Calculated properties

Crystal  Space group  Method  Result
HoNiSn  #189  DFT (r2SCAN)  occupation n_5p per Sn atom 3.0; centre of gravity of the occupied Sn 5p states with respect to the Fermi energy -2.98 eV
RhTe6Cl3  #167  r2SCAN+rVV10  occupation n_4d per Rh atom 8.3; centroid of the occupied Rh 4d PDOS (E_VBM = 0) -2.48 eV; occupation n_5s per Te atom 1.9; centroid of the occupied Te 5s PDOS (E_VBM = 0) -11.12 eV; occupation n_5p per Te atom 3.8; centroid of the occupied Te 5p PDOS (E_VBM = 0) -3.10 eV
Sr3Ag5In6  Pmmn  DFT (r2SCAN)  occupation n_4d per Ag atom 9.8; centre of gravity of the occupied Ag 4d states with respect to the Fermi energy -5.12 eV; occupation n_5s per In atom 1.4; centre of gravity of the occupied In 5s states with respect to the Fermi energy -5.52 eV; occupation n_5p per In atom 2.5; centre of gravity of the occupied In 5p states with respect to the Fermi energy -2.43 eV
Ti2MoCo6Ni3  #160  DFT (r2SCAN)  occupation n_3d per Ti atom 3.0; centre of gravity of the occupied Ti 3d states with respect to the Fermi energy -2.57 eV; occupation n_4d per Mo atom 5.4; centre of gravity of the occupied Mo 4d states with respect to the Fermi energy -3.54 eV; occupation n_3d per Co atom 7.9; centre of gravity of the occupied Co 3d states with respect to the Fermi energy -2.15 eV
RbCeCuSe3  Cmcm  r2SCAN+rVV10  occupation n_4p per Rb atom 6.0; centroid of the occupied Rb 4p PDOS (E_VBM = 0) -10.55 eV; occupation n_5d per Ce atom 2.2; occupation n_4f per Ce atom 1.1; centroid of the occupied Ce 4f PDOS (E_VBM = 0) -0.74 eV; occupation n_3d per Cu atom 9.7
Pt(NH3)2(NO2)2  #12  r2SCAN+rVV10  occupation n_5d per Pt atom 8.5; centroid of the occupied Pt 5d PDOS (E_VBM = 0) -1.39 eV; occupation n_2p per O atom 4.5; centroid of the occupied O 2p PDOS (E_VBM = 0) -3.39 eV; occupation n_2p per N atom 3.4; centroid of the occupied N 2p PDOS (E_VBM = 0) -6.41 eV
La2BiAsO6  #36  DFT (r2SCAN)  occupation n_2p per O atom 4.9; centroid of the occupied O 2p PDOS (E_VBM = 0) -2.69 eV
B19 AuCd  Pmma  DFT (r2SCAN)  occupation n_5d per Au atom 9.8; centre of gravity of the occupied Au 5d states with respect to the Fermi energy -4.69 eV; occupation n_4d per Cd atom 10; centre of gravity of the occupied Cd 4d states with respect to the Fermi energy -9.42 eV